Compound	System	Theory	Remark	E_des(etch product) [eV]
fluorinated (-111)-oriented slab of monoclinic ZrO2 with 18.0 × 10¹⁴ fluorine atoms per cm²	reaction Zr(CH3COO)3* + F* → Zr vacancy + ZrF(CH3COO)3(g) at a top Zr atom (originally bonded to 6 F; already out on the surface, 6.4 Å from its lattice site), on a reconstructed surface, cell area 1.33 nm²	RPBE//r2SCAN+rVV10	not checked against measurements; includes a rearrangement of the surface; the surface has many rebuilt forms, and lower ones may exist; the surface is metastable, as it has a lower form	0.55
fluorinated rutile SnO2(110), with 9.3 F per nm²	reaction Sn(OCH3)3* + F* → Sn vacancy + SnF(OCH3)3(g) at a top Sn atom (originally bonded to 5 O and 1 F), 1.29 nm² cell	r2SCAN+rVV10	not checked against measurements; a state may be metastable; sensitive to the slab's thickness; the last uptake includes an O atom's return to its site	3.59